DFT results

Q: What does MACE-MPA-0 (machine-learned potential) give for Ca2NiO4 (Fd-3m, No. 227)?
A: The speed of sound (longitudinal, polycrystalline) is 6.493 km s⁻¹, the aggregate shear-wave velocity VS is 3.096 km s⁻¹ and the Debye temperature ΘD from the average sound velocity is 432.8 K.

Task: estimate the PBEsol result for Mn2Ni4Zn3 (C2/m, No. 12).
Answer: speed of sound (longitudinal, polycrystalline) 5.412 km s⁻¹, aggregate shear-wave velocity VS 2.746 km s⁻¹ and Debye temperature ΘD from the average sound velocity 404.7 K

Q: What does PET-OMat-S+D3(BJ) (machine-learned potential) give for InGaAl4P2Sb4 (Cm)?
A: The speed of sound (longitudinal, polycrystalline) is 4.793 km s⁻¹, the aggregate shear-wave velocity VS is 2.663 km s⁻¹ and the Debye temperature ΘD from the average sound velocity is 295.5 K.

Q: What does PBEsol give for MoSiGe (P3212)?
A: The speed of sound (longitudinal, polycrystalline) is 7.017 km s⁻¹, the aggregate shear-wave velocity VS is 4.192 km s⁻¹ and the Debye temperature ΘD from the average sound velocity is 572.6 K.

Q: What does MACE-MPA-0 (machine-learned potential) give for NaBa2O6I (Fm-3m)?
A: The speed of sound (longitudinal, polycrystalline) is 4.850 km s⁻¹, the aggregate shear-wave velocity VS is 2.874 km s⁻¹ and the Debye temperature ΘD from the average sound velocity is 382.7 K.

Task: estimate the MACE-MPA-0 (machine-learned potential) result for AlGa5PAs2Sb3 (Cm, No. 8).
Answer: speed of sound (longitudinal, polycrystalline) 4.370 km s⁻¹, aggregate shear-wave velocity VS 2.436 km s⁻¹ and Debye temperature ΘD from the average sound velocity 272.4 K

Task: estimate the r²SCAN result for Ni3AgCu4 (Pmm2, No. 25).
Answer: speed of sound (longitudinal, polycrystalline) 5.168 km s⁻¹, aggregate shear-wave velocity VS 2.578 km s⁻¹ and Debye temperature ΘD from the average sound velocity 378.4 K

Task: estimate the HSE06 result for CsCl-type H4NCl (P-43m, No. 215).
Answer: speed of sound (longitudinal, polycrystalline) 5.137 km s⁻¹, aggregate shear-wave velocity VS 2.862 km s⁻¹ and Debye temperature ΘD from the average sound velocity 447.2 K
When H4NCl (solid, Pm-3m) is measured, the Debye temperature is 270 K (from elastic constants).

Q: What does MACE-MPA-0 (machine-learned potential) give for TiVRhGa (F-43m)?
A: The speed of sound (longitudinal, polycrystalline) is 6.216 km s⁻¹, the aggregate shear-wave velocity VS is 3.401 km s⁻¹ and the Debye temperature ΘD from the average sound velocity is 465.8 K.

Q: What does MACE-MPA-0 (machine-learned potential) give for Ga2Al3Sb4P (Cm, No. 8)?
A: The speed of sound (longitudinal, polycrystalline) is 4.548 km s⁻¹, the aggregate shear-wave velocity VS is 2.494 km s⁻¹ and the Debye temperature ΘD from the average sound velocity is 273.3 K.

Task: estimate the PBEsol result for RuFeIr4 (Pmmm, No. 47).
Answer: speed of sound (longitudinal, polycrystalline) 5.641 km s⁻¹, aggregate shear-wave velocity VS 3.278 km s⁻¹ and Debye temperature ΘD from the average sound velocity 455.3 K

Task: estimate the SevenNet-0 (machine-learned potential) result for quadruple perovskite YMn3Al4O12 (remark: not the ground state).
Answer: speed of sound (longitudinal, polycrystalline) 8.250 km s⁻¹, aggregate shear-wave velocity VS 4.777 km s⁻¹ and Debye temperature ΘD from the average sound velocity 744.8 K

Task: estimate the SevenNet-l3i5 (machine-learned potential) result for Sr6ZrO8 (Fm-3m, No. 225).
Answer: speed of sound (longitudinal, polycrystalline) 5.856 km s⁻¹, aggregate shear-wave velocity VS 3.391 km s⁻¹ and Debye temperature ΘD from the average sound velocity 428.8 K

Task: estimate the r²SCAN result for Fe10CoPd (C2/m).
Answer: speed of sound (longitudinal, polycrystalline) 5.722 km s⁻¹, aggregate shear-wave velocity VS 2.983 km s⁻¹ and Debye temperature ΘD from the average sound velocity 433.3 K

Task: estimate the PBEsol result for Y3ScGa2Se6 (Cm).
Answer: speed of sound (longitudinal, polycrystalline) 4.168 km s⁻¹, aggregate shear-wave velocity VS 2.368 km s⁻¹ and Debye temperature ΘD from the average sound velocity 275.2 K

Task: estimate the PBEsol result for Ru4Pd4Sb3As (P-43m).
Answer: speed of sound (longitudinal, polycrystalline) 4.939 km s⁻¹, aggregate shear-wave velocity VS 2.307 km s⁻¹ and Debye temperature ΘD from the average sound velocity 297.7 K